Simulation summary

r2SCAN+D3(BJ) run on HfSn2S2Se4 (C2/m) finished: volume = 25 Å3/atom
DFT (PBEsol) run on MgCuInTe₃ (Cm), (010) surface, film thickness 4.4 Å finished: IP = 5.0 eV
MACE-MPA-0+D3(BJ) (machine-learned potential) run on GaAl₄N₂P₃ (I4̄m2) finished: Voigt–Reuss–Hill shear modulus = 40.46 GPa, E_Hill = 108.6 GPa, elastic modulus C11 = 153.5 GPa, elastic modulus C12 = 72.31 GPa, elastic modulus C13 = 110.6 GPa, elastic modulus C33 = 153.6 GPa
DFT (r2SCAN) run on Mg₂Zn₅S₇ (R3m), neutral vacancy on the Mg sublattice (site 2 of 2), 42 atoms per supercell finished: average nearest-neighbor outward relaxation at the defect site = -0.051 Å, maximum host-atom displacement = 0.070 Å